Relaxed structures from a DFT study of these cases:
- C on O's site with added H near the interface of amorphous Al2O3 on bixbyite In2O3(001)
- C on O's site near the interface of amorphous Al2O3 on bixbyite In2O3(001)

They can include metastable forms and reference structures, such as a clean host or a free molecule. Learned potentials proposed many of the starting structures, and made any amorphous part.

A periodic cell (Al44CIn48O137, charge +2), relaxed in r2SCAN:
230
Lattice="10.1571 0 0 0 10.1571 0 0 0 26.5713" pbc="T T T"
O 6.531 4.072 0.09
O 1.982 4.543 0.277
O 3.9 9.482 0.337
In 2.695 7.785 0.932
In 0.227 9.842 1.042
In 7.898 2.718 1.096
In 0.099 4.987 1.061
In 7.612 7.773 1.126
In 5.309 0.591 1.232
In 2.722 2.805 1.218
In 5.358 5.451 1.242
O 9.337 1.262 2.074
O 1.215 6.457 2.131
O 6.329 9.121 2.118
O 4.223 4.05 2.211
O 4.021 6.811 2.324
O 1.738 9.191 2.389
O 3.686 1.362 2.527
O 8.762 4.155 2.465
O 6.806 6.358 2.509
O 9.088 8.679 2.451
O 6.527 1.768 2.608
O 1.4 3.651 2.676
In 7.85 0.148 3.29
In 2.672 5.271 3.286
In 9.997 2.698 3.649
In 0.502 7.793 3.616
In 5.537 7.785 3.636
In 4.941 2.704 3.733
In 2.68 0.187 3.952
In 7.819 5.255 4.027
O 4.03 8.764 4.716
O 8.767 1.294 4.848
O 1.374 1.74 4.821
O 6.463 3.714 4.803
O 9.135 6.839 4.781
O 6.822 9.224 4.832
O 3.68 4.179 4.886
O 1.756 6.388 4.87
O 9.234 4.065 5.24
O 6.349 6.475 5.22
O 1.269 9.146 5.178
O 4.117 1.378 5.26
In 5.252 10 6.149
In 0.189 0.533 6.18
In 7.802 2.731 6.174
In 2.709 2.751 6.189
In 5.245 4.936 6.188
In 0.185 5.627 6.183
In 2.696 7.825 6.161
In 7.795 7.811 6.163
O 6.358 1.398 7.147
O 1.295 4.105 7.184
O 4.13 6.477 7.164
O 9.239 9.153 7.161
O 6.831 4.167 7.533
O 8.777 6.405 7.543
O 3.663 9.241 7.479
O 1.737 1.339 7.586
O 9.14 1.771 7.605
O 1.382 6.888 7.644
O 6.458 8.785 7.578
O 4.04 3.721 7.657
In 7.794 0.197 8.301
In 2.716 5.322 8.382
In 0.497 2.771 8.699
In 5.613 2.767 8.7
In 4.937 7.789 8.663
In 9.997 7.824 8.734
In 2.739 0.202 9.043
In 7.801 5.282 9.053
O 6.463 6.838 9.829
O 6.924 1.371 9.866
O 4.08 1.784 9.889
O 9.144 3.713 9.875
O 1.714 4.236 9.93
O 8.698 9.239 9.899
O 3.668 6.422 9.982
O 1.353 8.85 9.967
O 4.244 9.175 10.133
O 6.373 4.096 10.301
O 9.238 6.482 10.316
O 1.29 1.435 10.361
In 5.432 0.476 11.07
In 2.712 2.842 11.15
In 0.016 10.102 11.152
In 7.787 2.783 11.282
In 0.165 4.954 11.284
In 5.272 5.633 11.261
In 7.794 7.77 11.28
In 2.833 7.943 11.309
O 4.159 3.97 12.214
O 6.395 9.131 12.191
O 3.62 0.729 12.396
O 9.162 1.399 12.381
O 1.27 6.55 12.35
O 6.363 1.796 12.603
O 8.772 4.162 12.638
O 6.813 6.381 12.624
O 9.312 8.781 12.621
O 1.397 3.679 12.697
O 4.067 6.819 12.716
C 2.853 9.916 12.66
In 7.734 0.091 13.42
In 2.697 5.324 13.428
In 10.012 2.786 13.899
In 5.008 2.85 13.855
In 0.284 7.516 13.973
In 5.487 7.715 14
In 7.796 5.276 14.17
In 2.302 10.094 14.736
O 3.69 4.193 14.836
O 6.919 8.99 14.897
O 8.733 6.962 14.952
O 6.677 3.54 15.113
O 4.09 8.928 15.135
O 8.523 1.103 15.218
O 5.588 1.273 15.214
O 0.906 1.54 15.236
O 1.884 6.479 15.16
O 9.302 4.173 15.313
O 5.978 6.04 15.253
O 0.635 9.072 15.309
Al 7.099 1.937 15.812
Al 7.9 8.106 16.023
Al 4.697 0.082 16.152
Al 9.882 0.253 16.179
Al 6.044 4.705 16.349
O 3.18 1.022 16.397
Al 3.104 4.676 16.423
O 1.531 3.861 16.462
Al 1.779 2.065 16.834
Al 10.096 4.687 16.775
Al 1.643 7.039 16.836
O 8.985 9.075 17.058
O 4.644 3.939 17.15
O 0.036 6.4 17.258
O 7.481 4.807 17.433
O 6.961 7.503 17.355
O 0.502 1.05 17.631
O 7.215 2.012 17.559
O 2.873 5.978 17.627
O 5.574 9.846 17.588
O 1.431 8.419 17.956
O 9.718 3.834 18.358
Al 7.577 6.272 18.434
Al 9.816 8.14 18.416
O 2.411 2.764 18.489
Al 7.961 3.357 18.488
Al 4.151 3.117 18.645
Al 5.818 8.233 18.605
Al 6.476 0.752 18.746
O 4.094 7.932 18.935
Al 2.563 8.68 19.32
Al 0.716 0.685 19.37
O 4.96 1.714 19.389
Al 1.059 3.569 19.414
O 6.177 6.54 19.413
Al 3.346 6.171 19.452
O 8.867 6.942 19.473
O 6.79 9.351 19.625
O 6.866 3.863 19.736
O 4.259 4.514 19.688
O 9.74 9.49 19.68
O 2.424 0.223 19.757
O 7.692 1.425 20.002
O 0.3 2.178 20.251
O 1.848 4.881 20.251
O 2.068 7.3 20.276
Al 5.939 5.285 20.632
Al 8.207 9.809 20.699
Al 3.934 0.963 20.808
Al 6.505 2.536 20.957
O 4.275 6.255 21.213
Al 8.561 6.772 21.292
O 3.108 2.45 21.52
Al 3.711 4.204 21.469
Al 9.304 2.263 21.665
O 7.313 5.648 21.741
Al 1.65 6.157 21.655
O 5.556 1.197 21.75
O 5.454 3.923 21.822
O 7.885 8.355 21.825
O 3.736 9.484 21.777
O 9.15 0.525 22.043
O 10.046 6.102 22.022
O 7.781 2.943 22.111
Al 3.993 7.71 22.214
O 0.173 3.391 22.57
O 2.507 4.665 22.698
O 1.486 0.962 22.936
Al 1.853 2.845 22.853
O 2.394 7.35 22.857
Al 6.95 4.224 23.112
Al 2.927 10.142 23.211
Al 0.009 0.057 23.416
Al 9.955 4.959 23.441
Al 6.945 8.283 23.378
Al 5.736 1.172 23.502
O 5.22 7.735 23.498
O 0.112 8.553 23.951
O 6.907 10.013 24
O 4.104 0.922 24.117
O 6.18 2.723 24.165
O 8.432 4.654 24.192
O 6.128 5.392 24.169
O 7.957 7.351 24.449
Al 1.758 7.702 24.548
O 1.715 3.137 24.627
O 0.869 5.868 24.574
O 2.492 9.352 24.667
O 9.512 1.058 24.785
Al 4.843 6.367 24.895
Al 2.353 4.878 25.163
O 4.132 4.597 25.323
Al 7.484 5.767 25.296
Al 7.942 0.362 25.38
O 3.145 6.816 25.44
Al 9.453 7.762 25.398
Al 0.494 2.254 25.578
Al 5.297 3.286 25.576
Al 3.242 0.482 25.752
O 6.029 6.755 26.287
O 0.886 8.07 26.322
O 8.624 9.153 26.3
O 4.248 2.022 26.425
O 1.614 1.174 26.532
O 6.965 1.199 26.513
O 9.622 3.244 26.548
O 8.803 6.34 26.554

A periodic cell (Al44CIn48O137, charge +4), relaxed in r2SCAN:
230
Lattice="10.1571 0 0 0 10.1571 0 0 0 26.5713" pbc="T T T"
O 6.576 4.073 0.042
O 2.026 4.517 0.314
O 3.912 9.462 0.306
In 2.707 7.773 0.936
In 0.242 9.833 1.05
In 7.915 2.699 1.09
In 0.118 4.951 1.08
In 7.633 7.743 1.129
In 5.321 0.562 1.216
In 2.741 2.76 1.23
In 5.371 5.417 1.23
O 9.336 1.238 2.068
O 1.222 6.433 2.126
O 6.332 9.087 2.104
O 4.245 4.014 2.214
O 4.025 6.774 2.308
O 9.094 8.655 2.45
O 1.74 9.158 2.388
O 3.688 1.311 2.522
O 8.764 4.123 2.466
O 6.81 6.326 2.505
O 6.53 1.739 2.59
O 1.399 3.607 2.679
In 7.838 0.111 3.287
In 2.676 5.23 3.281
In 0.486 7.744 3.618
In 5.527 7.744 3.626
In 4.933 2.649 3.735
In 9.988 2.659 3.656
In 2.668 0.137 3.957
In 7.792 5.202 4.029
O 4.006 8.695 4.729
O 1.344 1.675 4.825
O 6.44 3.659 4.817
O 9.111 6.787 4.787
O 6.797 9.176 4.83
O 8.741 1.245 4.851
O 3.656 4.117 4.897
O 1.733 6.322 4.871
O 6.312 6.416 5.222
O 1.247 9.084 5.182
O 4.091 1.316 5.259
O 9.197 4.005 5.251
In 5.212 9.928 6.147
In 0.145 0.46 6.174
In 2.674 2.681 6.185
In 7.762 2.667 6.18
In 5.209 4.873 6.196
In 0.152 5.564 6.176
In 2.664 7.753 6.163
In 7.756 7.75 6.157
O 6.301 1.33 7.161
O 1.248 4.032 7.192
O 4.085 6.395 7.199
O 9.189 9.088 7.169
O 3.618 9.167 7.508
O 1.687 1.262 7.592
O 9.076 1.694 7.62
O 6.762 4.079 7.562
O 8.724 6.329 7.556
O 6.405 8.705 7.587
O 3.98 3.626 7.686
O 1.342 6.812 7.655
In 7.718 0.131 8.303
In 2.66 5.229 8.383
In 0.435 2.699 8.681
In 5.533 2.662 8.715
In 4.875 7.732 8.672
In 9.937 7.743 8.718
In 7.728 5.21 9.049
In 2.648 0.102 9.053
O 6.785 1.246 9.914
O 9.06 3.637 9.871
O 6.369 6.744 9.852
O 8.616 9.16 9.883
O 3.977 1.689 9.984
O 1.658 4.141 9.957
O 3.599 6.308 10.021
O 1.269 8.741 9.999
O 4.133 9.073 10.197
O 1.194 1.354 10.344
O 6.276 4.009 10.335
O 9.165 6.417 10.352
In 10.085 10.041 11.11
In 5.241 0.414 11.173
In 2.597 2.719 11.199
In 7.689 7.729 11.22
In 7.688 2.688 11.252
In 0.102 4.86 11.254
In 5.168 5.521 11.28
In 2.757 7.784 11.308
O 6.284 9.055 12.214
O 9.073 1.339 12.331
O 4.032 3.879 12.328
O 1.244 6.371 12.405
O 6.227 1.745 12.642
O 8.755 4.052 12.632
O 6.724 6.322 12.626
O 9.156 8.762 12.591
O 3.314 0.474 12.702
O 1.317 3.562 12.734
C 2.577 9.603 12.744
O 3.994 6.67 12.834
In 7.619 0.118 13.386
In 2.62 5.149 13.521
O 1.663 9.498 13.679
In 0.281 7.642 13.761
In 9.977 2.641 13.868
In 4.838 2.789 13.949
In 5.534 7.712 13.892
In 7.814 5.238 14.032
O 8.917 6.781 14.853
O 6.981 8.999 14.874
O 6.438 3.868 14.991
O 8.482 1.226 15.076
O 3.384 3.972 15.056
O 4.328 8.893 15.124
O 0.918 1.507 15.345
O 5.709 1.464 15.314
O 1.704 7.222 15.269
O 8.919 3.727 15.437
O 6.375 6.505 15.554
Al 7.266 2.375 15.681
In 2.397 9.072 15.766
Al 7.941 7.933 15.857
Al 4.991 0.064 16.06
Al 9.735 0.606 16.185
O 1.177 4.838 16.251
Al 6.151 5.002 16.385
O 9.438 9.055 16.4
O 3.272 0.637 16.556
Al 1.917 1.709 16.826
Al 2.947 4.408 16.755
Al 9.609 4.729 16.753
Al 1.39 6.562 16.917
O 4.829 4.157 17.171
O 7.251 2.097 17.432
O 7.671 4.892 17.399
O 9.804 6.468 17.401
O 5.81 9.807 17.527
O 7.637 7.869 17.618
O 0.505 1.015 17.686
O 2.889 5.945 17.686
O 1.456 8.311 17.783
O 2.31 3.084 17.882
Al 9.671 8.204 18.191
O 9.676 3.794 18.339
Al 7.918 6.329 18.472
Al 8.026 3.172 18.616
Al 5.981 8.28 18.621
Al 6.55 0.799 18.674
Al 5.028 3.415 18.72
O 4.199 8.004 18.809
Al 1.081 3.614 19.231
O 6.31 6.522 19.2
Al 2.609 8.659 19.174
O 5.019 1.725 19.294
Al 0.707 0.658 19.415
Al 3.41 6.224 19.421
O 6.619 3.846 19.519
O 9.645 9.522 19.494
O 2.433 0.209 19.632
O 4.188 4.549 19.712
O 9.014 7.013 19.665
O 6.799 9.489 19.724
O 7.788 1.688 19.79
O 1.756 4.915 20.126
O 0.425 2.216 20.191
O 2.16 7.33 20.217
Al 5.949 5.474 20.641
Al 4.013 0.943 20.731
Al 8.277 9.669 20.73
Al 6.549 2.572 20.956
O 4.457 6.453 21.086
Al 3.776 4.061 21.425
Al 8.674 6.763 21.387
O 3.167 2.37 21.484
Al 9.408 2.297 21.615
Al 1.685 6.126 21.582
O 5.648 1.215 21.692
O 7.383 5.634 21.654
O 3.771 9.532 21.725
O 5.519 3.966 21.755
O 9.213 0.532 21.923
O 7.93 8.329 21.882
O 7.874 3.018 21.991
O 10.127 6.08 22.089
Al 4.032 7.767 22.194
O 2.576 4.642 22.545
O 0.227 3.388 22.568
Al 1.899 2.849 22.837
O 2.446 7.317 22.8
O 1.495 0.978 22.896
Al 7.017 4.239 23.098
Al 2.958 0.032 23.162
Al 0.031 0.059 23.391
Al 6.963 8.286 23.425
Al 5.776 1.173 23.471
Al 10.037 4.935 23.486
O 5.241 7.767 23.499
O 0.141 8.555 23.916
O 6.951 10.03 23.975
O 4.136 0.959 24.067
O 6.228 2.741 24.095
O 6.178 5.424 24.11
O 8.477 4.653 24.173
O 7.995 7.344 24.455
Al 1.807 7.691 24.508
O 1.754 3.17 24.603
O 0.95 5.855 24.585
O 2.549 9.345 24.593
O 9.529 1.077 24.728
Al 4.882 6.359 24.879
Al 2.412 4.899 25.232
O 4.186 4.582 25.29
Al 7.513 5.751 25.306
Al 7.978 0.373 25.374
O 3.184 6.797 25.425
Al 9.491 7.771 25.4
Al 0.531 2.258 25.553
Al 5.341 3.253 25.553
Al 3.267 0.468 25.723
O 6.061 6.728 26.274
O 0.931 8.082 26.287
O 8.656 9.163 26.292
O 4.274 2.003 26.401
O 1.639 1.159 26.49
O 6.965 1.216 26.47
O 9.648 3.23 26.531
O 8.842 6.333 26.549

A periodic cell (Al44CIn48O137, charge +2, net moment 2 μB), relaxed in r2SCAN:
230
Lattice="10.1571 0 0 0 10.1571 0 0 0 26.5713" pbc="T T T"
O 6.528 4.069 0.094
O 1.986 4.542 0.277
O 3.901 9.484 0.337
In 2.697 7.787 0.936
In 0.23 9.846 1.046
In 7.899 2.718 1.097
In 0.102 4.985 1.067
In 7.615 7.774 1.13
In 5.31 0.591 1.233
In 2.723 2.805 1.222
In 5.363 5.452 1.248
O 9.335 1.262 2.074
O 1.216 6.459 2.132
O 6.328 9.12 2.124
O 4.223 4.052 2.213
O 4.023 6.813 2.328
O 1.739 9.19 2.394
O 3.686 1.36 2.529
O 8.759 4.157 2.467
O 6.807 6.361 2.515
O 9.09 8.681 2.454
O 6.527 1.767 2.608
O 1.395 3.655 2.674
In 7.847 0.147 3.294
In 2.672 5.272 3.29
In 0.501 7.791 3.623
In 5.535 7.786 3.646
In 4.94 2.702 3.735
In 9.993 2.7 3.651
In 2.681 0.183 3.958
In 7.816 5.255 4.034
O 4.028 8.761 4.737
O 8.76 1.295 4.847
O 1.369 1.733 4.807
O 6.458 3.713 4.807
O 9.129 6.843 4.788
O 6.817 9.224 4.842
O 3.677 4.176 4.888
O 1.753 6.386 4.874
O 9.226 4.064 5.245
O 6.344 6.475 5.227
O 1.268 9.141 5.185
O 4.12 1.372 5.261
In 0.178 0.528 6.178
In 2.703 2.742 6.181
In 7.792 2.726 6.18
In 5.238 4.934 6.195
In 0.175 5.629 6.187
In 2.691 7.822 6.175
In 7.785 7.814 6.177
In 5.253 10 6.167
O 6.358 1.392 7.164
O 1.286 4.099 7.175
O 4.125 6.477 7.172
O 9.227 9.153 7.173
O 6.816 4.162 7.539
O 8.764 6.405 7.55
O 3.667 9.237 7.515
O 1.732 1.327 7.551
O 9.124 1.767 7.603
O 1.37 6.881 7.647
O 6.453 8.787 7.607
O 4.03 3.707 7.656
In 7.799 0.196 8.347
In 2.705 5.303 8.372
In 0.478 2.771 8.682
In 5.598 2.75 8.707
In 4.918 7.801 8.687
In 9.982 7.829 8.743
In 2.704 0.208 9.045
In 7.782 5.284 9.056
O 6.45 6.851 9.84
O 6.867 1.337 9.899
O 4.06 1.768 9.895
O 9.117 3.711 9.863
O 1.699 4.243 9.934
O 1.362 8.815 9.948
O 8.751 9.268 9.943
O 3.671 6.392 9.964
O 4.166 9.157 10.226
O 1.235 1.463 10.271
O 6.357 4.089 10.302
O 9.217 6.483 10.32
In 5.339 0.492 11.138
In 2.671 2.817 11.164
In 7.77 2.76 11.269
In 0.137 4.942 11.272
In 5.263 5.628 11.26
In 7.788 7.803 11.271
In 2.763 7.856 11.259
In 0.128 10.096 11.258
O 4.133 3.988 12.218
O 6.356 9.142 12.21
O 1.254 6.558 12.331
O 3.27 0.865 12.365
O 9.133 1.404 12.386
C 2.397 10.063 12.508
O 6.307 1.802 12.605
O 8.744 4.156 12.629
O 6.794 6.396 12.619
O 9.266 8.77 12.649
O 1.367 3.702 12.697
O 4.027 6.863 12.695
In 7.723 0.097 13.419
In 2.684 5.328 13.422
In 10.006 2.772 13.891
In 5.011 2.89 13.868
In 0.274 7.522 13.963
In 5.502 7.732 13.957
In 7.797 5.284 14.156
In 2.369 10.048 14.716
O 3.694 4.218 14.836
O 6.917 9.005 14.906
O 8.733 6.958 14.956
O 6.688 3.567 15.112
O 1.88 6.495 15.142
O 4.125 8.97 15.093
O 8.554 1.123 15.212
O 5.625 1.3 15.213
O 0.965 1.515 15.185
O 5.976 6.065 15.246
O 9.304 4.164 15.305
O 0.677 9.074 15.284
Al 7.134 1.967 15.809
Al 7.902 8.11 16.017
Al 4.745 0.1 16.139
Al 9.916 0.252 16.15
Al 6.055 4.734 16.347
O 3.216 1.026 16.369
O 1.539 3.856 16.441
Al 3.115 4.67 16.43
Al 1.808 2.06 16.8
Al 10.102 4.684 16.762
Al 1.646 7.035 16.825
O 9.013 9.075 17.029
O 4.661 3.947 17.145
O 0.043 6.396 17.25
O 7.492 4.819 17.431
O 6.977 7.513 17.359
O 0.529 1.054 17.601
O 7.234 2.021 17.557
O 2.878 5.978 17.618
O 5.591 9.851 17.586
O 1.444 8.418 17.944
O 9.73 3.836 18.346
Al 7.594 6.281 18.436
Al 9.828 8.146 18.404
O 2.431 2.769 18.466
Al 7.973 3.368 18.485
Al 4.17 3.121 18.639
Al 5.83 8.238 18.607
Al 6.493 0.759 18.743
O 4.105 7.93 18.925
Al 0.733 0.691 19.346
Al 2.575 8.682 19.309
O 4.977 1.718 19.385
Al 1.076 3.571 19.396
Al 3.347 6.169 19.448
O 6.194 6.547 19.415
O 8.885 6.951 19.47
O 6.803 9.358 19.623
O 2.439 0.226 19.741
O 6.879 3.869 19.734
O 4.271 4.517 19.683
O 9.751 9.502 19.659
O 7.708 1.431 20.002
O 0.316 2.18 20.232
O 1.858 4.89 20.23
O 2.078 7.307 20.271
Al 5.95 5.292 20.632
Al 8.223 9.813 20.694
Al 3.946 0.965 20.803
Al 6.515 2.541 20.956
O 4.284 6.258 21.207
Al 8.574 6.776 21.29
O 3.118 2.452 21.511
Al 3.724 4.204 21.464
Al 9.313 2.265 21.648
Al 1.66 6.159 21.649
O 5.565 1.201 21.747
O 7.325 5.653 21.739
O 5.466 3.927 21.819
O 7.899 8.359 21.821
O 3.744 9.488 21.771
O 9.166 0.528 22.033
O 10.058 6.104 22.017
O 7.792 2.944 22.11
Al 4.002 7.713 22.211
O 0.181 3.394 22.553
O 2.512 4.667 22.68
Al 1.859 2.849 22.845
O 1.496 0.968 22.934
O 2.403 7.352 22.852
Al 6.962 4.225 23.113
Al 2.937 10.146 23.208
Al 0.018 0.063 23.414
Al 9.967 4.96 23.435
Al 6.955 8.287 23.373
Al 5.745 1.175 23.5
O 5.23 7.738 23.493
O 0.12 8.558 23.949
O 6.916 10.017 23.995
O 4.113 0.926 24.114
O 6.188 2.727 24.164
O 8.444 4.657 24.19
O 6.139 5.395 24.168
O 7.965 7.356 24.447
Al 1.765 7.705 24.545
O 1.712 3.146 24.619
O 0.879 5.872 24.569
O 2.501 9.354 24.662
O 9.517 1.063 24.781
Al 4.851 6.366 24.894
Al 2.357 4.882 25.167
O 4.135 4.596 25.311
Al 7.495 5.774 25.293
Al 7.948 0.365 25.379
O 3.152 6.817 25.439
Al 9.46 7.769 25.399
Al 0.498 2.259 25.576
Al 5.3 3.285 25.576
Al 3.246 0.484 25.75
O 6.035 6.754 26.288
O 0.893 8.074 26.321
O 8.629 9.156 26.301
O 4.249 2.023 26.424
O 1.618 1.177 26.529
O 6.966 1.199 26.511
O 9.623 3.245 26.549
O 8.809 6.344 26.553

A periodic cell (Al44CIn48O137, charge +3, net moment 1 μB), relaxed in r2SCAN:
230
Lattice="10.1571 0 0 0 10.1571 0 0 0 26.5713" pbc="T T T"
O 6.58 4.077 0.037
O 2.02 4.511 0.301
O 3.911 9.457 0.299
In 2.701 7.768 0.935
In 7.913 2.697 1.092
In 0.119 4.947 1.081
In 7.635 7.74 1.132
In 0.24 9.83 1.05
In 5.317 0.558 1.217
In 2.74 2.76 1.228
In 5.369 5.417 1.23
O 9.333 1.237 2.059
O 1.224 6.433 2.117
O 6.331 9.084 2.098
O 4.245 4.009 2.205
O 4.024 6.771 2.301
O 9.096 8.654 2.445
O 1.741 9.156 2.379
O 3.685 1.308 2.514
O 8.762 4.122 2.459
O 6.81 6.322 2.499
O 6.528 1.735 2.584
O 1.393 3.611 2.669
In 7.836 0.108 3.289
In 2.677 5.228 3.283
In 0.487 7.74 3.619
In 5.529 7.74 3.629
In 4.931 2.646 3.735
In 9.988 2.656 3.658
In 2.669 0.133 3.956
In 7.792 5.199 4.029
O 4.003 8.692 4.718
O 8.744 1.243 4.841
O 1.347 1.671 4.811
O 6.442 3.655 4.806
O 9.11 6.783 4.775
O 6.796 9.17 4.822
O 3.657 4.111 4.884
O 1.731 6.321 4.861
O 4.093 1.311 5.248
O 9.199 4.002 5.24
O 6.312 6.41 5.212
O 1.248 9.081 5.172
In 0.148 0.456 6.176
In 2.675 2.675 6.185
In 7.763 2.664 6.182
In 5.211 4.867 6.197
In 0.152 5.56 6.178
In 2.664 7.75 6.163
In 7.757 7.745 6.159
In 5.212 9.924 6.15
O 6.305 1.326 7.151
O 1.25 4.025 7.178
O 4.085 6.393 7.183
O 9.19 9.082 7.158
O 8.724 6.322 7.543
O 3.619 9.165 7.495
O 1.691 1.255 7.577
O 9.081 1.689 7.607
O 6.766 4.076 7.551
O 1.341 6.806 7.641
O 6.405 8.7 7.577
O 3.987 3.622 7.669
In 7.721 0.127 8.305
In 2.663 5.223 8.381
In 0.439 2.692 8.682
In 5.536 2.658 8.716
In 4.878 7.723 8.672
In 9.939 7.736 8.718
In 7.734 5.202 9.049
In 2.652 0.098 9.051
O 6.375 6.739 9.846
O 6.787 1.238 9.908
O 9.064 3.63 9.864
O 1.661 4.133 9.944
O 8.621 9.153 9.877
O 3.983 1.682 9.97
O 3.608 6.303 10.004
O 1.271 8.735 9.986
O 4.139 9.067 10.184
O 1.202 1.345 10.331
O 6.284 4.002 10.324
O 9.167 6.412 10.341
In 10.089 10.035 11.112
In 5.242 0.407 11.175
In 2.608 2.717 11.194
In 0.109 4.857 11.25
In 7.692 7.725 11.22
In 7.694 2.68 11.252
In 5.174 5.515 11.278
In 2.755 7.772 11.296
O 6.283 9.048 12.218
O 9.085 1.333 12.336
O 4.045 3.884 12.325
O 1.253 6.371 12.394
O 6.237 1.74 12.646
O 8.765 4.043 12.634
O 6.729 6.321 12.633
O 9.147 8.755 12.597
O 3.345 0.448 12.701
O 1.329 3.552 12.731
C 2.593 9.588 12.716
O 3.999 6.675 12.83
In 7.623 0.117 13.386
In 2.633 5.139 13.512
O 1.662 9.497 13.639
In 0.273 7.619 13.753
In 9.991 2.631 13.864
In 4.841 2.787 13.95
In 5.532 7.716 13.884
In 7.828 5.235 14.022
O 8.912 6.777 14.883
O 6.969 9.016 14.891
O 6.449 3.879 15.002
O 8.492 1.228 15.09
O 3.375 3.966 15.076
O 4.329 8.9 15.124
O 0.942 1.472 15.349
O 5.725 1.472 15.326
O 1.68 7.269 15.303
O 8.935 3.722 15.455
O 6.37 6.53 15.58
Al 7.279 2.385 15.684
In 2.387 9.127 15.708
Al 7.918 7.932 15.864
Al 5.013 0.062 16.054
Al 9.742 0.606 16.194
O 1.183 4.869 16.289
Al 6.154 5.013 16.383
O 9.416 9.066 16.436
O 3.291 0.642 16.574
Al 1.935 1.715 16.831
Al 2.945 4.431 16.766
Al 9.614 4.745 16.758
Al 1.393 6.595 16.946
O 4.831 4.182 17.182
O 7.242 2.115 17.44
O 7.668 4.896 17.415
O 9.794 6.479 17.427
O 5.817 9.823 17.537
O 7.624 7.879 17.632
O 0.513 1.03 17.694
O 2.905 5.972 17.705
O 1.433 8.324 17.819
O 2.315 3.093 17.894
Al 9.668 8.224 18.19
O 9.671 3.803 18.348
Al 7.922 6.339 18.476
Al 8.014 3.201 18.611
Al 6.001 8.301 18.619
Al 6.554 0.821 18.677
Al 5.016 3.437 18.726
O 4.212 8.038 18.818
Al 1.068 3.601 19.238
O 6.302 6.528 19.203
Al 2.596 8.663 19.178
O 5.016 1.747 19.308
Al 0.704 0.658 19.416
Al 3.533 6.308 19.397
O 6.607 3.866 19.53
O 9.639 9.53 19.509
O 2.429 0.209 19.648
O 4.177 4.585 19.713
O 8.999 7.028 19.683
O 6.8 9.51 19.734
O 7.782 1.714 19.796
O 0.41 2.204 20.199
O 1.716 4.844 20.206
O 2.199 7.296 20.206
Al 5.961 5.471 20.65
Al 4.005 0.948 20.733
Al 8.274 9.665 20.74
Al 6.533 2.579 20.955
O 4.501 6.49 21.089
Al 3.744 4.069 21.408
Al 8.67 6.765 21.4
O 3.155 2.372 21.482
Al 9.391 2.299 21.611
Al 1.684 6.109 21.567
O 5.638 1.218 21.698
O 7.388 5.627 21.666
O 3.767 9.535 21.731
O 5.497 3.97 21.753
O 9.196 0.535 21.936
O 7.918 8.328 21.893
O 7.856 3.016 22
O 10.127 6.089 22.098
Al 4.031 7.773 22.204
O 0.215 3.385 22.574
O 2.59 4.644 22.583
Al 1.891 2.852 22.836
O 2.44 7.314 22.791
O 1.487 0.978 22.896
Al 7.007 4.239 23.102
Al 2.95 0.035 23.162
Al 0.024 0.061 23.393
Al 6.954 8.287 23.435
Al 5.769 1.175 23.473
Al 10.029 4.936 23.486
O 5.232 7.774 23.515
O 0.134 8.555 23.913
O 6.943 10.032 23.979
O 4.129 0.959 24.07
O 6.219 2.743 24.098
O 6.171 5.426 24.11
O 8.47 4.653 24.175
O 7.99 7.341 24.457
Al 1.8 7.686 24.501
O 1.751 3.163 24.602
O 0.942 5.853 24.586
O 2.543 9.342 24.589
O 9.525 1.075 24.732
Al 4.877 6.359 24.882
Al 2.41 4.894 25.22
O 4.187 4.582 25.304
Al 7.506 5.747 25.311
Al 7.973 0.373 25.377
O 3.177 6.793 25.417
Al 9.487 7.769 25.4
Al 0.529 2.256 25.554
Al 5.339 3.252 25.559
Al 3.263 0.465 25.722
O 6.056 6.729 26.273
O 0.927 8.081 26.281
O 8.651 9.161 26.289
O 4.272 2 26.4
O 1.637 1.156 26.486
O 6.959 1.22 26.465
O 9.643 3.229 26.526
O 8.839 6.332 26.548
